Calculated properties

wurtzite AlN (P6_3mc), H_i–Mg_Al center, N↑ − N↓ equivalent to 1 μB at q = -1 and 0 μB at q = -2 / HISS + one-dimensional multiphonon theory with HSE06 coupling (remark: one charge is never the lowest (negative U); the pair isn't bound at some charges; such values missed their lab check badly, and real capture can be far faster) / direct multiphonon capture cross-section at 300 K (electron capture at charge -1) 7.6e-20 cm²
monoclinic HfO2 (P21/c), In on Hf's site next to Nb on Hf's site, net spin 1 μB at charge +1 and 0 μB at charge 0 / DD-r²SCAN + one-dimensional multiphonon theory with HSE06 coupling (remark: the host also self-traps holes; from an extrapolated curve; near or past the s-wave limit, so it only shows fast capture; such values missed their lab check badly, and real capture can be far faster) / direct multiphonon capture cross-section at 300 K (hole capture at charge 0) 5.7e-14 cm²
monoclinic ZrO2, point defect Zn_Zr, N↑ − N↓ equivalent to 2 μB at q = +2 and 1 μB at q = +1 / HISS + one-dimensional multiphonon theory with HSE06 coupling (remark: the same atoms are lower as another defect; one charge is never the lowest (negative U); the host also self-traps holes; such values missed their lab check badly, and real capture can be far faster) / direct multiphonon capture cross-section at 300 K (hole capture at charge +1) 1.4e-16 cm²
4H-SiC, H_i–Sc_Si center, at the k site of the Si sublattice, magnetization 1 μB (charge state -1) and 0 μB (charge state -2), metastable geometry in charge state -1 / HISS + one-dimensional multiphonon theory with HSE06 coupling (remark: one charge is never the lowest (negative U); such values missed their lab check badly, and real capture can be far faster) / direct multiphonon capture cross-section at 300 K (electron capture at charge -1) 2.4e-18 cm²